## triclinic SnGe$_6$ in P$\bar{1}$, no. 2, neutral $\mathrm{V_{Ge}}$ (site 4 of 6), 28-atom cell
PBEsol results
largest atomic shift in the host crystal: 2.051 Å

## trigonal Ga$_6$PAs$_2$Sb$_3$ in P3m1, no. 156, neutral $\mathrm{O_{i}}$, 48-atom cell
PBEsol results
largest atomic shift in the host crystal: 0.588 Å

## Sr3Al2Hf3O12 in R3, neutral O interstitial, 40-atom cell
r2SCAN results
largest atomic shift in the host crystal: 0.991 Å

## monoclinic NiMnLa$_2$O$_6$, neutral $\mathrm{V_{O}}$ (site 1 of 3), 40-atom cell
HSE06 results
largest atomic shift in the host crystal: 0.128 Å